{"compound": "ordered Ga0.25Al0.75P", "space_group": "P-43m", "system": "palladium substituting for aluminum, chemically ordered alloy", "method": "r²SCAN", "remark": "this charge state isn't settled", "nearest-neighbor Pd-P distance (charge state +1) [Å]": 2.33, "off-center displacement of Pd (charge state +1) [Å]": 0.18, "nearest-neighbor Pd-P distance (charge state 0) [Å]": 2.38, "off-center displacement of Pd (charge state 0) [Å]": 0.01, "nearest-neighbor Pd-P distance (charge state -1) [Å]": 2.37, "off-center displacement of Pd (charge state -1) [Å]": 0.10}
{"compound": "InAl3P4", "space_group": "P-43m", "system": "Pd on Al's site, an ordered alloy", "method": "r²SCAN", "nearest-neighbor Pd-P distance (charge state +2) [Å]": 2.34, "off-center displacement of Pd (charge state +2) [Å]": 0.02, "nearest-neighbor Pd-P distance (charge state +1) [Å]": 2.35, "off-center displacement of Pd (charge state +1) [Å]": 0.07, "nearest-neighbor Pd-P distance (charge state 0) [Å]": 2.35, "off-center displacement of Pd (charge state 0) [Å]": 0.13}